1. NaSn(CO3)(PO4) [P21/m]: DFT (r2SCAN) CBM effective mass 0.70 m₀